ZrNi4Au (space group F-43m) by DFT (r2SCAN) -> total magnetic moment per atom 0.1 Bohr magnetons per atom
tetragonal Fe₂Ni₉Pd (space group P4/mmm) by DFT (r2SCAN) -> total magnetic moment per atom 1.1 Bohr magnetons per atom
tetragonal CoGaV₂ (space group P4/mmm) by DFT (r2SCAN) -> total magnetic moment per atom 0.0 Bohr magnetons per atom
Mg2FeRuGe2 (space group Ibam) by DFT (r2SCAN) -> total magnetic moment per atom 0.0 Bohr magnetons per atom